LDA run on tetragonal (P42/nmc) Hf0.5Zr0.5O2 with Mg on 6.25% of the cation sites and Nb on 12.5% of the cation sites, stress-free, one quasi-random Hf13Zr13Nb4Mg2O64 cell (remark: the same calculation in r2SCAN+rVV10 missed its lab check; the tetragonal cell is distorted, and is tetragonal only on average) finished: energy difference from the polar Pca2_1 phase, E − E(Pca2_1) = 30.5 meV per formula unit
r²SCAN run on tetragonal (P42/nmc) HfO2 with Si on 3.12% of the cation sites and Sn on 3.12% of the cation sites, stress-free, one quasi-random Hf30SiSnO64 cell (remark: the same calculation in r2SCAN+rVV10 missed its lab check; the tetragonal cell is distorted, and is tetragonal only on average) finished: energy difference from the polar Pca2_1 phase, E − E(Pca2_1) = 16.0 meV per formula unit
r²SCAN run on N/F anion-site codoped P21/c monoclinic HfO₂ at 1.56% and 1.56% of anion sites respectively, stress-free, Hf32O62NF cell (remark: not checked against measurements) finished: energy difference from the polar Pca2_1 phase, E − E(Pca2_1) = -65.0 meV per formula unit
r²SCAN run on Hf₀.₅Zr₀.₅O₂:Al,H (P21/c monoclinic) with 6.25% cation-site Al and 3.12% anion-site H, stress-free, one quasi-random Hf15Zr15Al2O62H2 cell (remark: not checked against measurements) finished: energy difference from the polar Pca2_1 phase, E − E(Pca2_1) = -45.3 meV per formula unit
LDA run on La-doped tetragonal HfO₂ (P42/nmc) with 12.5% cation-site substitution, 3.12% of O sites vacant for charge compensation, and clustered dopants on neighbouring sites, stress-free, Hf28La4O62 cell (remark: the same calculation in r2SCAN+rVV10 missed its lab check; the polar phase is strongly distorted; the tetragonal cell is distorted, and is tetragonal only on average) finished: energy difference from the polar Pca2_1 phase, E − E(Pca2_1) = -22.8 meV per formula unit
r²SCAN+rVV10 run on non-polar orthorhombic (Pbcn) Hf0.75Zr0.25O2 with Al on 6.25% of the cation sites and compensating vacancies on 1.56% of the O sites, stress-free, one quasi-random Hf23Zr7Al2O63 cell (remark: not checked against measurements) finished: energy difference from the polar Pca2_1 phase, E − E(Pca2_1) = 59.6 meV per formula unit
r²SCAN+rVV10 run on non-polar orthorhombic (Pbcn) HfO2 with Mg on 6.25% of the cation sites and Ta on 12.5% of the cation sites, stress-free, one quasi-random Hf26Ta4Mg2O64 cell (remark: not checked against measurements) finished: energy difference from the polar Pca2_1 phase, E − E(Pca2_1) = 41.2 meV per formula unit
GGA-PBEsol run on ZrO₂:Sc,Cl (P21/c monoclinic) with 6.25% cation-site Sc and 3.12% anion-site Cl, stress-free, one quasi-random Zr30Sc2O62Cl2 cell (remark: not checked against measurements) finished: energy difference from the polar Pca2_1 phase, E − E(Pca2_1) = -56.5 meV per formula unit
GGA-PBEsol run on antipolar Pbca-ZrO₂ with 12.5% of the host cations replaced by holmium and 3.12% of the oxygen sites left vacant to compensate, stress-free, one quasi-random Zr28Ho4O62 cell (remark: not checked against measurements; a more distorted form of the stress-free polar phase is lower) finished: energy difference from the polar Pca2_1 phase, E − E(Pca2_1) = -14.8 meV per formula unit
r²SCAN run on antipolar Pbca-Hf₀.₂₅Zr₀.₇₅O₂ with 3.12% of the host cations replaced by calcium and 1.56% of the oxygen sites left vacant to compensate, stress-free, one quasi-random Zr24Hf7CaO63 cell (remark: not checked against measurements) finished: energy difference from the polar Pca2_1 phase, E − E(Pca2_1) = -10.3 meV per formula unit
r²SCAN+rVV10 run on monoclinic Hf₀.₅Zr₀.₅O₂ of space group P21/c doped with Al (6.25% of cation sites) and Ti (3.12% of cation sites), compensated by vacancies on 1.56% of O sites, stress-free, one quasi-random Zr15Hf14Al2TiO63 cell (remark: not checked against measurements) finished: energy difference from the polar Pca2_1 phase, E − E(Pca2_1) = -29.3 meV per formula unit
GGA-PBEsol run on P21/c ZrO₂ with 12.5% of the cations replaced by Y and 6.25% by W, stress-free, one quasi-random Zr26Y4W2O64 cell (remark: not checked against measurements) finished: energy difference from the polar Pca2_1 phase, E − E(Pca2_1) = -46.2 meV per formula unit
LDA run on P42/nmc tetragonal Hf₀.₂₅Zr₀.₇₅O₂, Ga on 12.5% of cation sites, compensating O vacancies on 3.12% of O sites, stress-free, one quasi-random Zr21Hf7Ga4O62 cell (remark: the same calculation in r2SCAN+rVV10 missed its lab check; the polar phase is strongly distorted; the tetragonal cell is distorted, and is tetragonal only on average) finished: energy difference from the polar Pca2_1 phase, E − E(Pca2_1) = -46.3 meV per formula unit
GGA-PBEsol run on P42/nmc tetragonal Hf₀.₂₅Zr₀.₇₅O₂ containing 3.12% germanium on the metal sites, stress-free, one quasi-random Zr24Hf7GeO64 cell (remark: the same calculation in r2SCAN+rVV10 missed its lab check) finished: energy difference from the polar Pca2_1 phase, E − E(Pca2_1) = 10.9 meV per formula unit
r²SCAN run on tetragonal (P42/nmc) ZrO2 with Si on 3.12% of the cation sites and Sn on 3.12% of the cation sites, stress-free, one quasi-random Zr30SiSnO64 cell (remark: the same calculation in r2SCAN+rVV10 missed its lab check) finished: energy difference from the polar Pca2_1 phase, E − E(Pca2_1) = -14.9 meV per formula unit
r²SCAN run on antipolar orthorhombic (Pbca) ZrO₂ co-doped with 6.25 cat.% Y and 3.12 cat.% W, stress-free, one quasi-random Zr29Y2WO64 cell (remark: not checked against measurements) finished: energy difference from the polar Pca2_1 phase, E − E(Pca2_1) = -10.1 meV per formula unit